First-principles data

According to DFT-r2SCAN, the (100) surface of HfCo2Al5 (I4/mmm) (7.9 Å film) has a mean nearest-neighbour (NN) spacing of 2.468 Å, a slab thickness between the outermost nuclei of 6.028 Å and a separation of the closest pair of atoms of 2.317 Å.